Relaxed structures from a DFT study of these cases:
- an O vacancy with added NH near the interface of amorphous La2O3 on amorphous SiO2
- an O vacancy near the interface of amorphous La2O3 on amorphous SiO2

They can include metastable forms and reference structures, such as a clean host or a free molecule. Learned potentials proposed many of the starting structures, and made any amorphous part.

A periodic cell (HLa36NO123Si35), relaxed in r2SCAN:
196
Lattice="11 0 0 0 11 0 0 0 26.0342" pbc="T T T"
Si 1.363 3.884 0.061
La 4.917 10.432 0.053
O 5.717 8.079 0.248
O 0.941 8.197 0.333
La 1.354 0.853 0.467
O 7.419 10.829 0.562
La 8.725 2.979 0.75
O 9.984 0.424 0.791
O 2.737 3.338 0.812
O 0.122 3.289 0.917
La 10.329 6.439 0.891
O 3.033 10.429 1.081
La 2.813 7.028 1.362
O 6.097 3.263 1.517
O 8.792 4.972 2.161
O 5.401 10.546 2.425
La 7.273 8.975 2.455
O 0.912 6.083 2.573
O 9.546 8.289 2.562
O 8.618 2.031 2.828
La 6.479 5.315 2.775
O 1.318 0.9 2.925
O 4.116 5.733 2.897
La 10.075 0.023 3.267
La 2.748 3.824 3.298
La 6.372 1.534 3.398
O 2.706 8.283 3.377
La 3.169 10.596 3.476
O 6.421 7.484 4.006
O 4.058 2.181 4.101
La 9.673 3.901 4.176
La 0.235 7.568 4.21
O 7.943 10.261 4.339
O 6.968 4.039 4.525
O 1.034 3.648 4.847
La 4.037 7.145 4.938
O 0.317 9.839 4.936
O 10.157 1.649 5.003
O 3.615 4.922 5.577
O 10.033 5.778 5.606
O 6.365 1.429 5.722
La 1.282 1.486 5.745
O 3.033 10.63 5.967
O 1.837 7.345 6.099
La 7.463 8.513 6.064
La 5.34 3.436 6.167
La 8.501 0.973 6.427
La 1.484 5.094 6.753
O 5.308 8.114 6.819
La 1.321 9.426 7.082
O 8.799 3.054 7.575
O 7.396 10.288 7.609
O 1.54 2.744 7.697
La 4.871 10.484 7.723
O 10.597 0.181 7.76
La 8.855 5.573 7.756
O 8.895 7.9 7.823
O 6.33 4.903 8.011
O 5.039 1.983 8.296
O 10.96 5.213 8.595
O 2.799 10.006 8.691
O 2.965 5.316 8.82
La 4.952 6.669 8.931
La 10.608 2.727 9.162
La 7.059 2.902 9.246
La 9.269 9.836 9.198
La 3.186 2.894 9.388
O 5.297 8.988 9.681
O 8.883 1.332 10.064
O 8.571 4.506 10.113
La 1.223 6.016 10.437
O 0.157 8.846 10.569
O 1.14 3.693 10.743
H 3.937 7.917 10.756
O 2.486 1.262 10.94
La 2.477 9.899 10.923
O 6.134 6.531 11.122
N 3.165 7.368 11.152
O 4.141 3.793 11.537
O 8.426 9.828 11.461
O 6.488 2.367 11.552
La 6.283 8.851 11.672
La 8.025 5.351 12.1
La 8.493 1.142 12.267
Si 5.366 3.151 12.408
O 4.709 10.527 12.393
La 1.958 2.641 12.622
O 10.642 6.29 12.62
La 10.213 8.78 12.71
La 4.263 6.064 12.844
O 0.001 1.466 13.063
O 8.822 3.368 13.247
O 6.011 4.402 13.194
O 1.927 5.106 13.192
O 1.434 9.732 13.184
O 4.576 2.07 13.385
O 8.152 7.582 13.372
Si 4.678 0.456 13.685
Si 0.545 5.668 13.817
O 5.647 7.705 13.921
O 9.482 10.713 14.081
O 3.297 0.221 14.514
Si 10.58 0.813 14.499
O 6.066 0.284 14.561
Si 7.105 7.744 14.606
Si 2.001 10.233 14.592
Si 9.437 3.519 14.721
O 10.736 4.521 14.656
O 0.915 6.872 14.908
O 0.847 0.153 15.311
O 9.925 2.085 15.329
O 3.486 6.369 15.431
O 2.48 8.926 15.443
O 7.353 9.143 15.404
O 8.266 4.125 15.688
O 7.396 6.603 15.729
Si 2.191 7.38 15.763
Si 6.678 10.519 15.869
O 5.62 4.772 16.174
Si 7.219 5.148 16.373
Si 4.21 5.425 16.601
O 7.771 0.426 16.653
O 5.436 10.243 16.875
O 3.093 4.304 16.954
O 2.049 7.306 17.38
O 0.951 2.893 17.731
O 4.458 6.41 17.86
Si 8.259 1.154 18.006
O 7.571 5.164 17.969
O 9.869 1.332 18.106
O 7.541 2.596 18.165
Si 2.361 3.538 18.179
Si 3.309 7.428 18.412
Si 5.168 9.879 18.419
O 3.888 8.914 18.507
O 3.39 2.382 18.631
Si 10.732 2.545 18.749
O 9.738 3.824 18.912
Si 8.115 3.939 18.879
O 6.5 9.155 19.042
O 4.821 0.23 19.244
O 7.833 0.344 19.328
O 1.951 4.544 19.392
Si 3.754 1.305 19.779
O 2.858 6.944 19.859
Si 7.583 9.913 19.993
O 0.353 2.165 20.207
O 9.029 9.206 20.226
O 2.418 0.53 20.261
O 7.585 4.053 20.401
Si 2.506 5.53 20.545
O 4.396 2.158 21.005
Si 1.089 1.001 21.075
O 3.851 4.817 21.083
O 0.313 8.194 21.204
O 0.034 10.792 21.16
Si 10.242 9.401 21.312
O 6.815 10.132 21.392
O 1.487 5.926 21.751
Si 4.388 3.523 21.868
Si 7.441 3.803 21.983
O 2.847 8.099 22.245
Si 1.326 7.481 22.256
O 5.868 3.842 22.394
O 1.621 1.538 22.51
O 8.014 2.348 22.453
O 8.149 4.989 22.799
O 9.532 9.403 22.753
Si 6.295 10.088 22.887
O 4.742 9.69 23.092
O 3.475 3.329 23.193
Si 3.865 8.364 23.453
O 6.377 0.549 23.576
O 7.159 9.026 23.746
Si 2.442 2.172 23.764
O 4.91 7.188 23.8
O 0.81 7.768 23.759
Si 7.572 1.639 23.857
Si 8.742 8.694 23.943
O 8.977 7.118 24.01
Si 8.311 5.654 24.265
O 8.814 0.83 24.534
O 1.342 2.956 24.686
O 0.968 10.341 24.734
O 3.367 1.31 24.771
O 3.039 8.655 24.831
O 7.018 2.706 24.901
Si 1.333 8.824 24.946
O 6.862 5.92 24.986
O 9.23 4.878 25.291
Si 5.525 6.812 25.285
O 9.184 9.294 25.375
La 4.882 3.487 25.678
O 1.375 5.46 25.904
Si 8.851 10.828 25.861
O 4.532 5.762 25.997

A periodic cell (HLa36NO123Si35, charge -1, net moment 1 μB), relaxed in r2SCAN:
196
Lattice="11 0 0 0 11 0 0 0 26.0342" pbc="T T T"
Si 1.352 3.878 0.059
La 4.868 10.427 0.094
O 5.708 8.075 0.252
O 0.928 8.177 0.362
La 1.313 0.859 0.483
O 7.383 10.822 0.561
O 9.951 0.411 0.807
La 8.695 2.972 0.779
O 2.712 3.318 0.823
O 0.099 3.282 0.89
La 10.311 6.409 0.936
O 2.979 10.437 1.097
La 2.801 6.987 1.406
O 6.108 3.217 1.511
O 8.759 4.939 2.191
La 7.229 8.93 2.426
O 5.357 10.513 2.431
O 0.892 6.073 2.607
O 9.493 8.226 2.558
O 8.594 2.003 2.832
La 6.434 5.266 2.79
O 1.281 0.939 2.911
O 4.075 5.654 2.916
La 10.041 0.016 3.295
La 2.671 3.747 3.341
La 6.359 1.463 3.44
O 2.759 8.258 3.379
La 3.081 10.584 3.514
O 6.39 7.441 3.981
O 4.093 2.179 4.08
La 0.147 7.527 4.249
La 9.575 3.842 4.274
O 7.886 10.235 4.301
O 6.945 3.986 4.537
O 0.958 3.569 4.896
O 0.366 9.814 4.861
La 4.011 7.098 4.964
O 10.051 1.578 5.053
O 3.551 4.856 5.589
O 10.02 5.725 5.616
O 6.317 1.354 5.774
La 1.173 1.422 5.892
La 7.45 8.546 6.014
O 2.966 10.683 5.965
O 1.807 7.303 6.055
La 5.302 3.417 6.165
La 8.464 0.99 6.567
La 1.413 5.073 6.738
O 5.26 8.149 6.813
La 1.203 9.33 7.091
O 9.266 8.064 7.406
O 8.742 3.163 7.502
O 7.356 10.214 7.635
La 4.825 10.513 7.636
O 10.624 0.189 7.675
O 1.487 2.789 7.761
La 8.825 5.704 7.792
O 6.246 4.967 8.047
O 4.97 2.019 8.262
O 10.89 5.241 8.57
O 2.756 9.891 8.604
O 2.88 5.45 8.856
La 4.842 6.789 9.024
La 10.535 2.833 9.209
La 6.999 2.978 9.21
La 9.288 9.717 9.16
La 3.17 3.009 9.396
O 5.14 9.126 9.752
O 8.811 1.349 9.931
O 8.619 4.432 10.103
La 1.099 6.114 10.412
O 0.126 8.669 10.441
O 1.128 3.722 10.755
La 2.864 9.905 10.833
O 2.631 1.288 10.901
O 5.997 6.487 11.149
N 3.094 7.376 11.31
O 8.475 9.902 11.431
O 6.492 2.409 11.511
O 4.147 3.815 11.572
La 6.368 8.794 11.623
La 8.049 5.404 12.028
H 2.453 7.674 12.069
La 8.489 1.158 12.164
Si 5.397 3.176 12.411
O 4.907 10.575 12.373
La 1.99 2.617 12.595
La 10.246 8.769 12.593
O 10.743 6.282 12.651
O 10.983 1.466 12.943
La 4.288 6.046 12.887
O 1.553 9.687 13.055
O 8.839 3.408 13.205
O 6.056 4.414 13.201
O 4.645 2.085 13.405
O 1.96 4.992 13.362
O 8.205 7.599 13.373
Si 4.775 0.472 13.678
Si 0.578 5.634 13.884
O 5.7 7.73 13.915
O 9.495 10.702 14.006
O 3.367 0.182 14.438
Si 10.588 0.81 14.386
Si 2.052 10.217 14.478
O 6.121 0.306 14.611
Si 7.154 7.745 14.602
Si 9.42 3.514 14.692
O 10.675 4.564 14.726
O 0.943 6.856 14.96
O 0.895 0.169 15.153
O 9.948 2.069 15.25
O 2.479 8.943 15.408
O 7.393 9.124 15.443
O 3.527 6.417 15.472
O 8.23 4.046 15.689
O 7.436 6.571 15.701
Si 2.212 7.407 15.781
Si 6.715 10.501 15.892
O 5.624 4.782 16.195
Si 7.234 5.125 16.356
Si 4.226 5.45 16.627
O 7.8 0.392 16.706
O 5.453 10.222 16.88
O 3.098 4.336 16.972
O 2.077 7.362 17.402
O 0.974 2.891 17.74
O 4.473 6.417 17.904
Si 8.285 1.149 18.036
O 7.597 5.157 17.956
O 9.895 1.334 18.11
O 7.561 2.588 18.186
Si 2.374 3.555 18.188
Si 3.327 7.445 18.443
Si 5.194 9.888 18.429
O 3.412 2.407 18.642
O 3.918 8.924 18.564
Si 10.753 2.548 18.754
O 9.76 3.826 18.916
Si 8.136 3.941 18.878
O 6.534 9.177 19.046
O 4.848 0.254 19.235
O 7.875 0.362 19.381
O 1.946 4.553 19.403
Si 3.775 1.318 19.778
O 2.854 6.951 19.881
Si 7.6 9.925 20.019
O 0.369 2.163 20.215
O 2.439 0.537 20.252
O 9.038 9.204 20.255
O 7.613 4.062 20.402
Si 2.503 5.534 20.56
O 4.413 2.16 21.011
Si 1.11 0.997 21.076
O 3.845 4.814 21.092
O 0.308 8.184 21.233
O 0.06 10.783 21.162
Si 10.251 9.403 21.338
O 6.805 10.127 21.404
O 1.484 5.92 21.77
Si 4.399 3.526 21.875
Si 7.455 3.803 21.984
Si 1.32 7.471 22.286
O 2.837 8.097 22.267
O 5.881 3.861 22.378
O 1.642 1.529 22.51
O 8.009 2.34 22.452
O 8.171 4.979 22.804
O 9.539 9.425 22.776
Si 6.286 10.084 22.902
O 4.734 9.68 23.104
O 3.495 3.318 23.201
Si 3.853 8.361 23.478
O 6.365 0.55 23.576
O 7.156 9.017 23.744
Si 2.45 2.168 23.772
O 4.884 7.173 23.82
O 0.807 7.749 23.787
Si 7.56 1.638 23.862
O 8.984 7.12 23.985
Si 8.739 8.695 23.951
Si 8.318 5.659 24.267
O 8.794 0.823 24.544
O 1.347 2.964 24.672
O 0.943 10.321 24.75
O 3.362 1.3 24.782
O 7.005 2.716 24.89
O 3.029 8.657 24.854
O 6.866 5.938 24.97
Si 1.32 8.81 24.981
O 9.222 4.886 25.305
Si 5.521 6.803 25.298
O 9.159 9.287 25.391
La 4.866 3.458 25.717
O 1.374 5.454 25.916
Si 8.82 10.822 25.874
O 4.554 5.741 26.026

A periodic cell (HLa36NO123Si35, charge +3, net moment 1 μB), relaxed in r2SCAN:
196
Lattice="11 0 0 0 11 0 0 0 26.0342" pbc="T T T"
Si 1.191 3.958 0.048
O 4.464 5.909 0.141
O 5.836 8.151 0.161
La 1.247 0.824 0.316
O 0.813 8.241 0.264
O 7.316 10.955 0.604
La 8.664 2.959 0.735
O 2.661 3.672 0.747
O 9.877 0.466 0.791
La 10.074 6.565 0.759
O 2.951 10.377 0.915
O 0.047 3.297 1.004
La 2.514 6.941 1.147
O 5.566 3.341 1.834
O 8.746 5.045 2.078
La 7.22 8.941 2.28
O 5.311 10.389 2.345
O 0.653 6.041 2.44
O 1.224 0.842 2.681
O 9.552 8.428 2.675
O 8.485 2.194 2.883
La 3.317 3.58 3.083
La 10.083 0.02 3.219
O 2.734 7.952 3.221
La 3.023 10.396 3.248
La 6.755 5.22 3.275
La 6.298 1.284 3.353
La 10.342 3.959 3.665
O 6.422 7.51 3.913
O 3.802 1.652 4.035
La 0.37 7.57 4.146
O 7.851 10.434 4.158
O 4.581 5.05 4.505
O 1.589 3.62 4.608
O 0.688 9.952 4.817
O 10.424 1.791 4.883
La 4.199 7.505 5.087
O 7.627 4.585 5.213
O 10.573 5.611 5.298
La 1.587 1.474 5.462
O 6.332 1.641 5.653
O 3.577 9.946 5.654
La 7.651 8.626 5.921
O 2.034 7.332 6.105
La 8.579 1.281 6.212
La 5.639 3.819 6.404
La 1.733 5.015 6.58
O 5.584 8.1 6.925
La 1.561 9.469 6.982
La 9.062 5.467 7.175
O 7.616 10.462 7.331
La 5.117 10.829 7.283
O 1.873 2.675 7.444
O 9.248 7.923 7.35
O 8.994 3.018 7.679
O 10.808 0.177 7.774
O 3.875 4.946 7.81
O 6.784 5.04 8.097
O 0.139 5.043 8.218
O 5.427 2.191 8.312
O 3.086 10.543 8.39
La 5.226 6.627 8.901
La 10.968 2.377 8.955
La 9.283 9.828 9.072
La 3.444 2.925 9.23
La 7.453 3.126 9.422
O 9.114 1.369 10.069
O 9.014 4.874 10.358
La 0.358 5.828 10.37
O 4.03 8.45 10.379
O 0.192 8.815 10.422
O 2.225 1.392 10.618
O 1.188 3.783 10.571
La 2.342 10.2 10.621
O 2.996 6.416 10.675
O 6.099 6.506 11.179
N 3.393 7.609 11.303
O 8.442 9.803 11.387
O 4.206 3.681 11.467
O 6.598 2.348 11.551
H 2.528 8.055 11.657
La 6.276 8.812 11.759
La 8.581 1.106 12.248
O 4.727 10.576 12.231
La 8.043 5.414 12.32
Si 5.424 3.07 12.38
La 1.944 2.711 12.491
O 10.541 6.272 12.722
La 10.21 8.803 12.661
La 4.257 5.886 12.864
O 0.11 1.413 13.035
O 1.54 9.648 12.989
O 5.995 4.34 13.197
O 1.83 5.02 13.244
O 4.609 2.022 13.347
O 8.857 3.324 13.261
O 8.098 7.722 13.356
Si 4.701 0.403 13.601
Si 0.483 5.628 13.9
O 5.626 7.623 13.908
O 9.528 10.676 14.006
O 3.312 0.157 14.391
Si 2.059 10.127 14.442
O 6.063 0.137 14.485
Si 10.653 0.749 14.462
Si 7.068 7.718 14.635
Si 9.427 3.437 14.763
O 10.655 4.522 14.756
O 0.89 6.863 14.909
O 0.883 10.977 15.206
O 9.993 2.002 15.299
O 2.574 8.826 15.267
O 3.46 6.27 15.403
O 7.252 9.051 15.539
O 7.46 6.448 15.568
O 8.206 3.959 15.71
Si 2.206 7.334 15.723
Si 6.618 10.49 15.892
O 5.594 4.739 16.16
Si 7.201 5.061 16.349
O 7.73 0.43 16.605
Si 4.18 5.365 16.613
O 5.37 10.328 16.907
O 3.075 4.238 16.966
O 2.037 7.329 17.327
O 0.889 2.863 17.722
O 4.415 6.387 17.844
O 7.546 5.154 17.939
Si 8.197 1.152 17.977
O 9.805 1.327 18.081
O 7.473 2.59 18.158
Si 2.301 3.496 18.181
Si 3.274 7.424 18.386
Si 5.102 9.9 18.441
O 3.844 8.909 18.487
O 3.305 2.343 18.689
Si 10.669 2.529 18.744
O 9.674 3.805 18.93
Si 8.056 3.927 18.872
O 6.433 9.156 19.048
O 4.743 0.212 19.323
O 7.766 0.339 19.294
O 1.874 4.531 19.36
Si 3.665 1.282 19.846
O 2.782 6.942 19.821
Si 7.513 9.927 19.986
O 0.283 2.144 20.205
O 2.339 0.498 20.345
O 8.948 9.229 20.278
O 7.491 4.048 20.39
Si 2.425 5.526 20.496
Si 1.002 1.009 21.115
O 4.281 2.155 21.084
O 3.771 4.83 21.059
O 0.26 8.225 21.172
Si 10.169 9.406 21.347
O 10.93 10.821 21.277
O 6.729 10.19 21.38
O 1.394 5.91 21.7
Si 4.289 3.558 21.879
Si 7.332 3.838 21.968
Si 1.252 7.46 22.195
O 2.787 8.054 22.223
O 5.769 3.875 22.423
O 1.534 1.612 22.537
O 7.891 2.401 22.515
O 8.043 5.044 22.774
O 9.486 9.3 22.808
Si 6.202 10.097 22.859
O 4.658 9.664 23.117
O 3.377 3.441 23.235
Si 3.791 8.317 23.432
O 6.267 0.541 23.604
O 0.725 7.721 23.709
O 7.065 9.03 23.714
Si 2.35 2.267 23.767
O 4.824 7.147 23.844
Si 7.44 1.654 23.881
Si 8.622 8.685 23.984
O 8.808 7.107 24.223
Si 8.167 5.604 24.274
O 8.71 0.862 24.538
O 0.863 10.321 24.619
O 1.212 2.978 24.726
O 3.283 1.419 24.797
O 2.935 8.6 24.805
Si 1.235 8.812 24.844
O 6.875 2.655 25.006
O 6.689 5.771 24.997
O 9.095 4.8 25.275
Si 5.484 6.844 25.323
O 9.017 9.322 25.433
La 4.822 3.627 25.647
O 1.042 5.516 25.792
La 4.846 10.45 25.947
Si 8.731 10.88 25.865

A periodic cell (HLa36NO123Si35, charge +4), relaxed in r2SCAN:
196
Lattice="11 0 0 0 11 0 0 0 26.0342" pbc="T T T"
Si 1.19 3.971 0.057
O 5.85 8.178 0.143
O 4.489 5.933 0.168
La 1.224 0.826 0.326
O 0.803 8.233 0.281
O 7.301 0.004 0.628
La 8.666 2.969 0.727
O 9.87 0.462 0.81
O 2.668 3.744 0.756
La 10.058 6.56 0.753
O 2.92 10.385 0.931
O 0.06 3.298 1.022
La 2.501 6.907 1.143
O 5.569 3.346 1.828
O 8.74 5.046 2.085
La 7.181 8.95 2.208
O 5.282 10.36 2.322
O 0.639 6.018 2.441
O 1.214 0.838 2.712
O 9.498 8.436 2.746
O 8.525 2.213 2.882
La 3.32 3.568 3.079
La 10.077 0.007 3.234
La 6.291 1.312 3.249
O 2.706 7.938 3.224
La 3.027 10.377 3.247
La 6.741 5.246 3.264
La 10.379 3.928 3.634
O 6.35 7.546 3.848
O 3.797 1.614 3.992
La 0.348 7.545 4.14
O 7.822 10.477 4.193
O 4.542 5.064 4.504
O 1.607 3.602 4.623
O 0.663 9.928 4.827
O 10.417 1.776 4.939
La 4.142 7.473 5.064
O 7.546 4.839 5.274
O 10.573 5.574 5.299
La 1.609 1.438 5.43
O 6.437 1.95 5.436
La 7.633 8.606 5.777
O 3.517 9.892 5.787
La 8.465 1.253 6.132
O 1.991 7.285 6.112
La 5.594 3.864 6.398
La 1.678 4.982 6.611
O 5.604 8.072 6.884
La 1.485 9.411 7.003
La 9.007 5.455 7.122
O 9.151 7.923 7.33
O 7.527 10.394 7.35
O 1.848 2.607 7.454
O 8.883 2.998 7.63
La 5.019 10.448 7.588
O 10.707 0.077 7.779
O 3.82 5.002 7.884
O 6.763 5.077 8.13
O 0.05 4.913 8.241
O 5.383 2.154 8.317
O 2.893 10.415 8.552
La 10.848 2.293 8.801
La 5.258 6.671 8.851
La 9.204 9.798 8.938
La 3.4 2.913 9.257
La 7.345 3.094 9.395
O 5.159 9.06 9.723
O 8.983 1.325 10.028
O 10.963 8.203 10.339
H 0.927 8.312 10.339
O 1.119 3.456 10.524
O 8.91 4.79 10.466
La 0.111 5.511 10.464
O 2.784 6.445 10.62
La 3.189 10.184 10.826
O 2.843 1.351 10.922
N 2.973 7.633 10.917
O 6.023 6.517 11.16
O 8.572 9.699 11.313
O 4.163 3.856 11.512
O 6.633 2.651 11.658
La 6.443 8.773 11.711
La 8.556 1.123 12.217
O 5.214 10.737 12.25
Si 5.358 3.248 12.448
La 1.974 2.641 12.539
La 7.929 5.314 12.453
La 10.182 8.717 12.747
La 4.16 6.081 12.788
O 10.393 6.195 12.815
O 1.564 9.54 12.8
O 0.046 1.383 12.962
O 1.759 5.069 13.053
O 8.883 3.283 13.312
O 5.826 4.514 13.344
O 4.623 2.113 13.38
O 8.088 7.707 13.404
Si 4.847 0.508 13.614
Si 0.467 5.584 13.887
O 5.601 7.719 13.857
O 9.501 10.642 13.975
O 3.358 0.064 14.082
Si 2.099 10.043 14.245
Si 10.652 0.703 14.398
O 6.081 0.318 14.65
Si 7.015 7.752 14.653
Si 9.49 3.391 14.803
O 10.785 4.4 14.766
O 0.918 6.816 14.879
O 0.939 10.902 15.023
O 2.63 8.762 15.092
O 10.034 1.931 15.305
O 3.49 6.219 15.369
O 7.205 9.094 15.531
O 7.36 6.464 15.577
O 8.286 4.021 15.713
Si 2.249 7.308 15.668
Si 6.627 10.533 15.978
O 5.625 4.67 16.234
Si 7.217 5.063 16.378
Si 4.203 5.328 16.611
O 7.784 0.392 16.704
O 3.076 4.226 16.966
O 5.362 10.36 16.963
O 2.078 7.39 17.263
O 0.903 2.851 17.746
O 4.416 6.387 17.816
O 7.598 5.18 17.954
Si 8.229 1.164 18.054
O 9.835 1.329 18.151
O 7.516 2.614 18.161
Si 2.321 3.478 18.192
Si 3.285 7.43 18.365
O 3.872 8.902 18.52
Si 5.115 9.909 18.494
O 3.328 2.322 18.684
Si 10.697 2.543 18.793
Si 8.089 3.948 18.894
O 9.706 3.823 18.966
O 6.469 9.183 19.062
O 4.755 0.207 19.39
O 7.771 0.392 19.385
O 1.902 4.506 19.378
O 2.75 6.937 19.781
Si 3.671 1.289 19.874
Si 7.524 9.953 20.026
O 0.312 2.175 20.254
O 8.955 9.253 20.314
O 2.345 0.506 20.371
O 7.497 4.059 20.4
Si 2.423 5.535 20.497
Si 1.015 1.02 21.149
O 4.269 2.19 21.099
O 3.774 4.872 21.091
O 0.261 8.247 21.193
O 10.933 10.844 21.313
Si 10.175 9.429 21.381
O 6.712 10.186 21.406
O 1.384 5.921 21.692
Si 4.29 3.59 21.896
Si 7.335 3.848 21.977
Si 1.249 7.465 22.202
O 2.789 8.05 22.229
O 5.773 3.898 22.439
O 7.881 2.405 22.523
O 1.555 1.607 22.574
O 8.056 5.051 22.78
O 9.496 9.32 22.847
Si 6.195 10.092 22.884
O 4.65 9.667 23.155
O 3.387 3.457 23.262
Si 3.783 8.312 23.444
O 6.267 0.536 23.632
O 0.729 7.718 23.721
O 7.06 9.015 23.721
Si 2.366 2.276 23.792
Si 7.434 1.661 23.89
O 4.816 7.14 23.851
Si 8.619 8.692 24.005
O 8.821 7.115 24.246
Si 8.175 5.612 24.277
O 8.708 0.878 24.557
O 0.857 10.317 24.644
O 1.222 2.979 24.75
O 3.296 1.432 24.831
O 2.931 8.595 24.823
Si 1.229 8.806 24.861
O 6.871 2.668 25.011
O 6.697 5.783 25.001
O 9.098 4.804 25.281
Si 5.495 6.859 25.323
O 8.977 9.331 25.468
La 4.83 3.658 25.63
O 1.009 5.523 25.784
La 4.797 10.47 25.925
Si 8.714 10.898 25.883

A periodic cell (HLa36NO123Si35, charge +2), relaxed in r2SCAN:
196
Lattice="11 0 0 0 11 0 0 0 26.0342" pbc="T T T"
Si 1.192 3.959 0.069
O 4.449 5.94 0.119
O 5.811 8.195 0.086
O 0.78 8.21 0.273
La 1.203 0.82 0.352
O 7.284 0.037 0.606
La 8.629 2.978 0.722
O 9.877 0.399 0.79
O 2.655 3.701 0.796
La 10.024 6.548 0.823
O 2.868 10.358 0.936
O 0.04 3.274 0.995
La 2.478 6.899 1.185
O 5.599 3.286 1.787
O 8.71 4.991 2.14
La 7.129 8.954 2.196
O 5.246 10.382 2.269
O 0.611 5.983 2.462
O 1.208 0.856 2.735
O 9.427 8.306 2.682
O 8.634 2.113 2.788
La 3.357 3.457 3.143
La 6.349 1.326 3.239
O 2.636 7.933 3.228
La 10.041 10.984 3.244
La 3.013 10.37 3.282
La 6.772 5.29 3.445
La 10.44 3.817 3.617
O 6.208 7.57 3.736
O 3.917 1.525 4.036
La 0.255 7.473 4.189
O 7.776 10.457 4.176
O 4.495 5.05 4.489
O 1.607 3.458 4.624
O 0.58 9.878 4.801
O 10.359 1.704 4.958
La 4.064 7.474 5.091
O 6.781 2.478 5.171
O 10.546 5.434 5.301
O 7.436 5.615 5.525
La 1.512 1.321 5.556
O 3.434 9.812 5.748
La 7.574 8.492 5.803
O 1.905 7.219 6.069
La 8.454 1.241 6.239
La 5.659 4.043 6.489
La 1.698 4.911 6.563
O 5.514 8.042 6.923
La 1.281 9.291 7.025
O 9.354 8.006 7.155
La 9.061 5.567 7.307
O 7.461 10.338 7.319
O 1.823 2.574 7.477
O 8.89 3.087 7.602
La 4.945 10.281 7.643
O 10.679 0.175 7.687
O 3.798 4.947 7.814
O 5.465 2.223 8.184
O 0.18 5.029 8.263
O 6.727 5.132 8.306
O 2.756 10.175 8.487
La 10.858 2.461 8.894
La 5.069 6.676 9.021
La 9.26 9.823 8.999
La 3.446 2.873 9.23
La 7.376 3.122 9.405
O 5.126 9.097 9.726
O 9.069 1.35 9.982
O 9.05 4.775 10.329
O 10.733 8.342 10.313
La 0.511 5.82 10.415
O 1.241 3.581 10.504
O 3.022 6.336 10.613
O 2.732 1.271 10.779
La 2.951 10 10.778
O 6.108 6.586 11.159
O 8.436 9.854 11.305
O 4.284 3.746 11.425
N 2.854 7.567 11.393
O 6.626 2.365 11.579
La 6.364 8.859 11.739
H 2.073 7.397 12.047
La 8.633 1.145 12.193
La 8.09 5.404 12.258
O 4.861 10.595 12.329
Si 5.459 3.132 12.384
La 2.029 2.615 12.458
La 10.223 8.758 12.544
La 4.246 5.974 12.738
O 10.543 6.22 12.718
O 1.532 9.705 12.921
O 0.099 1.452 13.014
O 6.034 4.405 13.187
O 1.835 4.99 13.155
O 8.874 3.35 13.261
O 4.634 2.084 13.358
O 8.149 7.714 13.351
Si 4.738 0.476 13.658
Si 0.513 5.583 13.873
O 5.655 7.675 13.872
O 9.526 10.679 13.932
O 3.301 0.2 14.354
Si 10.64 0.746 14.419
Si 2.05 10.15 14.38
O 6.07 0.252 14.579
Si 7.091 7.737 14.605
Si 9.453 3.438 14.758
O 10.713 4.486 14.768
O 0.938 6.828 14.866
O 2.578 8.839 15.191
O 0.875 10.981 15.168
O 9.973 1.982 15.287
O 3.501 6.284 15.37
O 7.272 9.086 15.496
O 7.452 6.486 15.579
O 8.249 3.994 15.714
Si 2.24 7.343 15.667
Si 6.648 10.506 15.912
O 5.621 4.733 16.168
Si 7.224 5.084 16.338
O 7.774 0.409 16.648
Si 4.204 5.377 16.581
O 3.09 4.256 16.945
O 5.396 10.319 16.92
O 2.065 7.362 17.274
O 0.908 2.865 17.717
O 4.426 6.397 17.822
O 7.57 5.176 17.934
Si 8.227 1.165 17.998
O 9.833 1.334 18.115
O 7.506 2.607 18.146
Si 2.318 3.513 18.159
Si 3.282 7.432 18.355
Si 5.11 9.907 18.45
O 3.855 8.915 18.493
O 3.323 2.364 18.677
Si 10.695 2.55 18.751
O 9.702 3.829 18.922
Si 8.082 3.949 18.86
O 6.441 9.176 19.069
O 4.742 0.225 19.318
O 7.773 0.377 19.323
O 1.879 4.545 19.338
Si 3.67 1.301 19.838
O 2.774 6.951 19.788
Si 7.501 9.967 20.01
O 0.305 2.182 20.22
O 2.341 0.521 20.339
O 8.927 9.261 20.319
O 7.519 4.059 20.38
Si 2.411 5.544 20.478
Si 1.011 1.032 21.121
O 4.283 2.173 21.076
O 3.74 4.842 21.072
O 0.23 8.249 21.181
O 10.931 10.85 21.276
Si 10.158 9.443 21.373
O 6.688 10.256 21.378
O 1.369 5.934 21.67
Si 4.286 3.573 21.878
Si 7.337 3.838 21.955
Si 1.226 7.475 22.192
O 2.756 8.08 22.205
O 5.771 3.911 22.386
O 1.546 1.614 22.55
O 7.862 2.383 22.489
O 8.065 5.024 22.775
O 9.492 9.356 22.842
Si 6.173 10.103 22.857
O 4.626 9.68 23.109
O 3.398 3.425 23.246
Si 3.755 8.333 23.421
O 6.262 0.527 23.635
O 7.041 8.988 23.635
O 0.711 7.717 23.71
Si 2.361 2.262 23.787
O 4.781 7.15 23.804
Si 7.423 1.663 23.876
Si 8.594 8.693 23.971
O 8.813 7.119 24.182
Si 8.159 5.624 24.264
O 8.702 0.893 24.547
O 0.828 10.309 24.643
O 1.235 2.986 24.741
O 3.277 1.402 24.817
O 2.91 8.611 24.8
Si 1.207 8.8 24.864
O 6.854 2.695 24.962
O 6.67 5.808 24.954
O 9.067 4.837 25.295
Si 5.455 6.869 25.282
O 8.912 9.329 25.436
La 4.821 3.655 25.676
O 1.014 5.51 25.807
La 4.755 10.478 25.947
Si 8.695 10.898 25.869
